Computed values

formula & case & theory & remark & transition level above valence band of InAs (+2/+1) [eV] & transition level above valence band of InAs (+1/0) [eV] & transition level above valence band of InAs (+1/-1) [eV] \\
\hline
arsenic vacancy near the interface between Al$_{2}$O$_{3}$ and In-terminated InAs(001) & d = 2.0 Å into InAs, measured from interface 1 (Al$_{2}$O$_{3}$ on the upper, cation-terminated (001) face of InAs) & r2SCAN & one site in one model; one charge is only metastable; a nearby site is lower; a lower state of another sort isn't counted; includes a wider rearrangement of the stack; the defect moves or rebonds away from this site; the same calculation in HSE06 missed its lab check & -0.12 & 0.86 & 0.80 \\